## short-circuited TiN(111)/Pca2_1-Hf0.5Zr0.5O2(001)/TiN(111) heterostructure with each electrode terminated by its Ti plane, cation-ordered alloy, 8 cation planes thick, rocksalt TiN coherently strained to the film, sharp interfaces, no domain walls, P with respect to cubic fluorite, oxygen excess of 1/6 per outermost cation at the upper interface, P toward that interface
PBEsol on r2SCAN+rVV10 geometries results
remark: not checked against measurements; sensitive to spin
out-of-plane internal field E_int in the film (positive if parallel to the polarization): -1.0 MV/cm

## surface step TiI4* + SiI3* → TiI3* + SiI4* at the Si-terminated (210) surface of TiSi (axes b < c < a)
rev-vdW-DF2 results
remark: this method missed its lab check; an adsorbate has partly split; further bonds break past the saddle
barrier height from the separately adsorbed reactants: 0.43 eV

## thermal ALD of W on W(110) using WOCl4 and Si2H6, doses: 10 Pa for 2 s then 100 Pa for 10 s, with 5 s purges
a mean-field microkinetic model on optB88-vdW//rev-vdW-DF2 (worse than guessing on published processes) results
remark: this model missed its lab check; some by-products' volatility is assumed; self-limited growth; the outcome rests on a by-product's vapour pressure, which is very unsure
net number of W atoms deposited per unit area per cycle at 200 °C: 1.5 atoms/nm²

## a free-standing (100) film of 8 cation layers cut from tetragonal (P42/nmc) Hf0.5Zr0.5O2, indexed on a 3.6 × 3.6 × 5.2 Å cell, Hf and Zr in alternate planes, with 1 × (O replaced by NH) on each face per 37 Å² cell
HSE06 on r2SCAN+rVV10 geometries results
remark: this method missed its lab check; it may have no barrier to the lower form; sensitive to the arrangement of H; only metastable; the k-mesh can miss a band edge
ionization energy from the bulk VBM averaged over both surfaces: 7.19 eV

## surface-hydroxylated m-ZrO2(-111) (4.5 OH_br/nm²), Cl atom (in HCl; bonded to H, and to Zr of the surface; accepting an H bond from O, donating an H bond to O) of reacted SOCl2 (split into OS (on O and Zr), HCl (with H from the slab, on Zr) and Cl (on Zr)), adsorption density 0.75 nm⁻²
HSE06 ΔSCF on r2SCAN+rVV10 geometries results
remark: not checked against measurements; other products may be lower
Cl 2p3/2 XPS chemical shift referenced to the Cl atom bonded to S in the free SOCl2 molecule: -1.50 eV

## CF4 adsorbed on the bare (111) facet of Al, molecular adsorption, coverage 0.91 nm⁻²
r2SCAN+rVV10 results
remark: some Bader basins are ill defined
adsorbate net charge from Bader analysis: -0.04 e

## clean, distorted cubic TaN(100) surface, surface N atom (bonded to 5 Ta, and to Si of the adsorbate; 0.6 Å below the adsorbate-free surface's top heavy atom) beside intact adsorbed Si2H6, adsorption density 0.65 nm⁻²
r2SCAN on r2SCAN+rVV10 geometries results
remark: the thin slab distorts; the surface is metastable, as it has a lower form; at best metastable, as a reacted form is lower
ground-state q_Bader(N): -2.01 e
final-state Bader charge of N, including the core-hole charge: -1.61 e

## hydroxylated wurtzite ZnO(10-10) with 3.0 on-top OH, 3.0 μ-OH and 3.0 H2O per square nanometre, O atom (in C4H10AlO; bonded to C and Al; accepting an H bond from O) of the adsorbed product of the step O-H* + AlMe2(OiPr) → O-AlMe(OiPr)* + CH4, adsorption density 0.75 nm⁻²
r2SCAN on r2SCAN+rVV10 geometries results
remark: the product may have lower forms
ground-state q_Bader(O): -1.38 e
final-state Bader charge of O, including the core-hole charge: -0.78 e
adsorbate Bader electron gain in the core-hole state (overstates charge transfer): 0.14

## periclase (MgO), gallium–hydrogen defect pair (Ga_Mg–H_i), charge -1, spin 1/2, about C3v symmetry, nucleus: O with 5 Mg at 2.01 to 2.11 Å and 1 Ga at 2.28 Å, 2.28 Å from the atom with the most spin, mean of 3 alike
HSE results
remark: this charge is never the stable one
spin-up minus spin-down p occupation in the atom's PAW sphere: 0.064 electrons

## gas-phase silylation TS for PtCl2(CO)2 + Si2Cl6 → Pt(SiCl3)Cl(CO)2 + SiCl4, singlet reaction channel
ωB97X-D3(BJ) results
absolute value of the imaginary frequency: 172 cm⁻¹
total Hirshfeld charge of the reactant 1 fragment: 0.38 e

## non-crystalline In–Ga–Zn oxide with [In]:[Ga]:[Zn] = 4:1:1, O atom (bonded to 2 In and 2 Ga; 3.50 Å from the defect) at interstitial H (charge -1; as a hydroxyl; nearest metals In at 2.5 Å, In at 2.5 Å, Zn at 2.5 Å, In at 2.8 Å and In at 3.0 Å)
r²SCAN results
remark: such values missed their lab check; a learned potential made the glass; metals trap two of the electrons, and in HSE06 such forms are almost never as stable as charge +1; includes a lasting rearrangement of the glass
NQCC C_Q for ¹⁷O: -3.13 MHz
quadrupolar asymmetry: 0.65

## bare m-HfO2(-111) surface, surface Hf atom (bonded to 6 O, and to S of the adsorbate; 1.3 Å below the adsorbate-free surface's top heavy atom) beside reacted MeSH (split into CH3S (on Hf) and H (on O)), adsorption density 0.76 nm⁻²
r2SCAN+rVV10 results
remark: other products may be lower
min. Hf-O bond distance: 2.06 Å
longest Hf–O bond length: 2.23 Å
Hf–S(ads) bond length: 2.60 Å